Simulation summary

We ran RPBE//r2SCAN+rVV10 on the etch step (*O)SiF2(CH3) + HF(g) + NH3(g) → *OH + NH3(g) + SiF3(CH3)(g) (HF breaking the last Si-O back bond, with NH3 as the proton's relay) on α-cristobalite SiO2(101) with 4.9 single silanols per nm² (1.63 nm² cell) (remark: not checked against measurements) and found that its ΔE_rxn with reactants and products at infinite separation is -0.33 eV, its net energy change from separated reactants to separated products at the best site located is -0.34 eV, its energy of the adsorbed products relative to the separated reactants is -0.61 eV and its product desorption energy (total for both gas molecules) is 0.28 eV.

When the Sr-Sn pair (Sr_Hf–Sn_Hf) in monoclinic HfO₂ [P2₁/c, no. 14] (charge -1, spin 1/2, about C1 symmetry, nucleus: Sn with 6 O at 1.99 to 2.14 Å, part of the defect, 2.78 Å from the atom with the most spin) is calculated with r2SCAN on HSE06 geometries (remark: this charge is never the stable one; the isotropic part lacks core polarization), the Fermi contact term of the ¹¹⁹Sn hyperfine interaction is 108 MHz and the anisotropic ¹¹⁹Sn hyperfine coupling constant b (A∥ = a + 2b) is 4.42 MHz.